{"formula": "intermetallic Sc2PtAu", "sg": "P4/mmm", "xc": "r²SCAN", "mean atoms-in-molecules (AIM) charge on Sc [e]": 1.67, "mean atoms-in-molecules (AIM) charge on Pt [e]": -1.81, "mean atoms-in-molecules (AIM) charge on Au [e]": -1.54}
{"formula": "zirconium sulfide Zr23S32", "sg": "P1", "xc": "r²SCAN", "mean atoms-in-molecules (AIM) charge on Zr [e]": 1.86, "mean atoms-in-molecules (AIM) charge on S [e]": -1.34}
{"formula": "C12H8CdI2N4O", "sg": "P2_1", "xc": "r2SCAN+rVV10", "mean atoms-in-molecules (AIM) charge on Cd [e]": 1.05, "mean atoms-in-molecules (AIM) charge on C [e]": 0.38, "mean atoms-in-molecules (AIM) charge on O [e]": -1.14, "mean atoms-in-molecules (AIM) charge on N [e]": -1.04, "mean atoms-in-molecules (AIM) charge on H [e]": 0.11, "mean atoms-in-molecules (AIM) charge on I [e]": -0.57}
{"formula": "K2Hg3Ge2S8", "sg": "C2", "xc": "r2SCAN+rVV10", "mean atoms-in-molecules (AIM) charge on K [e]": 0.84, "mean atoms-in-molecules (AIM) charge on Hg [e]": 0.57, "mean atoms-in-molecules (AIM) charge on Ge [e]": 1.44, "mean atoms-in-molecules (AIM) charge on S [e]": -0.78}
{"formula": "Ti4Co8Ga3Ge", "sg": "R-3m", "xc": "r²SCAN", "mean atoms-in-molecules (AIM) charge on Ti [e]": 1.36, "mean atoms-in-molecules (AIM) charge on Co [e]": -0.61, "mean atoms-in-molecules (AIM) charge on Ga [e]": -0.06, "mean atoms-in-molecules (AIM) charge on Ge [e]": -0.39}
{"formula": "AgCu2TaS4", "sg": "P-42m", "xc": "r²SCAN", "mean atoms-in-molecules (AIM) charge on Ag [e]": 0.40, "mean atoms-in-molecules (AIM) charge on Cu [e]": 0.49, "mean atoms-in-molecules (AIM) charge on Ta [e]": 1.89, "mean atoms-in-molecules (AIM) charge on S [e]": -0.82}
{"formula": "triclinic FeVO4", "sg": "P-1", "xc": "r2SCAN+U", "mean atoms-in-molecules (AIM) charge on Fe [e]": 2.00, "mean atoms-in-molecules (AIM) charge on V [e]": 2.32, "mean atoms-in-molecules (AIM) charge on O [e]": -1.08}
{"formula": "C13H15NOS2", "sg": "P2_1", "xc": "r2SCAN+rVV10", "mean atoms-in-molecules (AIM) charge on C [e]": 0.10, "mean atoms-in-molecules (AIM) charge on H [e]": 0.05, "mean atoms-in-molecules (AIM) charge on O [e]": -1.20, "mean atoms-in-molecules (AIM) charge on N [e]": -1.22, "mean atoms-in-molecules (AIM) charge on S [e]": 0.15}
{"formula": "intermetallic Y4Cu3Ga", "sg": "Pmm2", "xc": "r²SCAN", "mean atoms-in-molecules (AIM) charge on Y [e]": 1.51, "mean atoms-in-molecules (AIM) charge on Cu [e]": -1.49, "mean atoms-in-molecules (AIM) charge on Ga [e]": -1.58}
{"formula": "intermetallic Ca6Ag5Au", "sg": "Cmmm", "xc": "r²SCAN", "mean atoms-in-molecules (AIM) charge on Ca [e]": 1.34, "mean atoms-in-molecules (AIM) charge on Ag [e]": -1.28, "mean atoms-in-molecules (AIM) charge on Au [e]": -1.68}
{"formula": "calcium gold silicide CaAuSi2", "sg": "P2_1/m", "xc": "r²SCAN", "mean atoms-in-molecules (AIM) charge on Ca [e]": 1.41, "mean atoms-in-molecules (AIM) charge on Au [e]": -1.09, "mean atoms-in-molecules (AIM) charge on Si [e]": -0.16}
{"formula": "NbS4I", "sg": "C2/c", "xc": "r2SCAN+rVV10", "mean atoms-in-molecules (AIM) charge on Nb [e]": 1.79, "mean atoms-in-molecules (AIM) charge on S [e]": -0.41, "mean atoms-in-molecules (AIM) charge on I [e]": -0.14}
{"formula": "RbCuCoSe3", "sg": "P21/m", "xc": "r²SCAN", "mean atoms-in-molecules (AIM) charge on Rb [e]": 0.80, "mean atoms-in-molecules (AIM) charge on Cu [e]": 0.40, "mean atoms-in-molecules (AIM) charge on Co [e]": 0.62, "mean atoms-in-molecules (AIM) charge on Se [e]": -0.61}
{"formula": "intermetallic Mg3Ni2PdIn3", "sg": "P-62m", "xc": "r²SCAN", "mean atoms-in-molecules (AIM) charge on Mg [e]": 1.56, "mean atoms-in-molecules (AIM) charge on Ni [e]": -0.84, "mean atoms-in-molecules (AIM) charge on Pd [e]": -1.99, "mean atoms-in-molecules (AIM) charge on In [e]": -0.33}
{"formula": "intermetallic La3YRh8", "sg": "R3m", "xc": "r²SCAN", "mean atoms-in-molecules (AIM) charge on La [e]": 1.35, "mean atoms-in-molecules (AIM) charge on Y [e]": 1.67, "mean atoms-in-molecules (AIM) charge on Rh [e]": -0.72}
{"formula": "actinium platinum nitride Ac2PtN2", "sg": "I4/mmm", "xc": "r²SCAN", "mean atoms-in-molecules (AIM) charge on Pt [e]": -0.53, "mean atoms-in-molecules (AIM) charge on Ac [e]": 1.93, "mean atoms-in-molecules (AIM) charge on N [e]": -1.66}
{"formula": "indium selenide InSe3", "sg": "P1", "xc": "r2SCAN+rVV10", "mean atoms-in-molecules (AIM) charge on In [e]": 1.10, "mean atoms-in-molecules (AIM) charge on Se [e]": -0.37}
{"formula": "intermetallic SrCaPd2Sn4", "sg": "Amm2", "xc": "r²SCAN", "mean atoms-in-molecules (AIM) charge on Sr [e]": 1.35, "mean atoms-in-molecules (AIM) charge on Ca [e]": 1.39, "mean atoms-in-molecules (AIM) charge on Pd [e]": -0.98, "mean atoms-in-molecules (AIM) charge on Sn [e]": -0.20}
{"formula": "intermetallic Mg3Ir2Al", "sg": "Fd-3m", "xc": "r²SCAN", "mean atoms-in-molecules (AIM) charge on Mg [e]": 1.53, "mean atoms-in-molecules (AIM) charge on Ir [e]": -3.28, "mean atoms-in-molecules (AIM) charge on Al [e]": 1.98}
{"formula": "zinc indium gallium oxide Zn2InGaO5", "sg": "P6_3/mmc", "xc": "r²SCAN", "mean atoms-in-molecules (AIM) charge on Zn [e]": 1.31, "mean atoms-in-molecules (AIM) charge on In [e]": 1.95, "mean atoms-in-molecules (AIM) charge on Ga [e]": 1.97, "mean atoms-in-molecules (AIM) charge on O [e]": -1.31}
{"formula": "intermetallic Sr3Mg2Au3In", "sg": "Amm2", "xc": "r²SCAN", "mean atoms-in-molecules (AIM) charge on Sr [e]": 1.34, "mean atoms-in-molecules (AIM) charge on Mg [e]": 1.27, "mean atoms-in-molecules (AIM) charge on Au [e]": -2.05, "mean atoms-in-molecules (AIM) charge on In [e]": -0.41}
{"formula": "intermetallic Mg3CuAu6", "sg": "P2_1/m", "xc": "r²SCAN", "mean atoms-in-molecules (AIM) charge on Mg [e]": 1.64, "mean atoms-in-molecules (AIM) charge on Cu [e]": 0.26, "mean atoms-in-molecules (AIM) charge on Au [e]": -0.86}
{"formula": "potassium neodymium tungstate", "sg": "C2/m", "xc": "r²SCAN", "mean atoms-in-molecules (AIM) charge on K [e]": 0.88, "mean atoms-in-molecules (AIM) charge on Nd [e]": 2.35, "mean atoms-in-molecules (AIM) charge on W [e]": 3.07, "mean atoms-in-molecules (AIM) charge on O [e]": -1.17}
{"formula": "Sr4N2ICl", "sg": "R-3m", "xc": "r2SCAN+rVV10", "mean atoms-in-molecules (AIM) charge on Sr [e]": 1.43, "mean atoms-in-molecules (AIM) charge on N [e]": -2.01, "mean atoms-in-molecules (AIM) charge on I [e]": -0.81, "mean atoms-in-molecules (AIM) charge on Cl [e]": -0.87}